Fe3Co4Si (space group Im-3m)
functional: r2SCAN meta-GGA
magnetization M: 2.0 μB/atom

orthorhombic Cu3AgBe2 (space group Imm2, orthorhombic)
functional: r2SCAN meta-GGA
magnetization M: 0.0 μB/atom

trigonal CdGa20P20S (space group P3, trigonal)
functional: r²SCANh
magnetization M: 0.0 μB/atom

tetragonal Ta2B (space group I4/mcm, tetragonal)
functional: r2SCAN meta-GGA
magnetization M: 0.0 μB/atom

monoclinic YPdCu2AuPb (space group Cm, monoclinic)
functional: r2SCAN meta-GGA
magnetization M: 0.0 μB/atom

orthorhombic Zn5Ga12O2N14 (space group Imm2, orthorhombic)
functional: r2SCAN meta-GGA
magnetization M: 0.0 μB/atom

Hf3ZrC2 (space group R-3m)
functional: r2SCAN meta-GGA
magnetization M: 0.0 μB/atom

tetragonal GeBr2 (space group P4_2/mnm, tetragonal)
functional: HSE06 hybrid DFT
magnetization M: 0.0 μB/atom

orthorhombic HfCu3 (space group Pmmn, orthorhombic)
functional: r2SCAN meta-GGA
magnetization M: 0.0 μB/atom

As2Se3 (space group C2/m)
functional: r²SCAN+rVV10
magnetization M: 0.0 μB/atom

orthorhombic Be4SiAs (space group Cmmm, orthorhombic)
functional: r2SCAN meta-GGA
magnetization M: 0.0 μB/atom

ZrSeS2 (space group P21/m)
functional: r²SCAN+rVV10
magnetization M: 0.0 μB/atom